r2SCAN+rVV10 run on tetragonal Zn2Pb3Te5 (space group #119), in the Hg3Zn2Te5 lattice (remark: doubtful: the gap is so narrow that the bands may be crossed or inverted) finished: calculated band gap = 0.08 eV